DFT results

Sr2RuSnO6 in #127 by DFT-PBEsol => ΔHf -2.11 eV/atom
LaMnSi2 in #63, (100) in-plane biaxial strain of +3.6%, no out-of-plane cell relaxation by DFT-PBE => calculated Eg 0.00 eV
Mn2AsPO6, nanosheet by HSE03 (remark: not the ground state; doubtful) => conduction band minimum below the vacuum level 2.86 eV
RuCoSi4 in #166, under 3 GPa by DFT (r2SCAN) => density of states within about 0.2 eV of the Fermi energy 0.280 states/eV per atom
Lu2GaAlS5O in #8 by DFT (r2SCAN) (remark: doubtful: it includes the strain energy of another functional's geometry) => ΔHf -1.78 eV/atom
Co3NiSi8 in #65, uniaxial ε_[010] = +2%, ε⊥ = 0 by GFN1-xTB (tight binding) => strain energy 2.886 meV per atom, stress along the uniaxial loading direction (positive for tension) 3.089 GPa
AuIn2Sb2 in #164, under 2 GPa by DFT-PBE => V/N 24.8 Å^3/atom
LaScAl2O6 in #123 by DFT (LDA) => V/N 9.8 Å^3/atom
GeSi2O6 in #21, uniaxial strain ε = -0.8% along [001] by DFT-PBEsol => lattice parameter a 5.187 angstrom, cell parameter along the b axis 9.122 angstrom, lattice parameter c 5.649 angstrom, volumetric mass density 2.793 g/cm^3, average nearest-neighbor distance 1.639 angstrom, average strain perpendicular to the loading direction 0.353 %
GaAlPSb in Pmm2, +1% biaxial strain in the (010) plane by PET-OMat-S+D3(BJ) (machine-learned potential) => strain energy 1.884 meV per atom, ⟨σ∥⟩ (tension positive) 1.259 GPa
ordered Sn0.5Ge0.25Si0.25 in #25 by PET-MAD-S 1.6 (machine-learned potential) => K0 53 GPa
ordered SnS1.5Se0.5 in #156 by PBE+D3(BJ) => V/N 23.3 Å^3/atom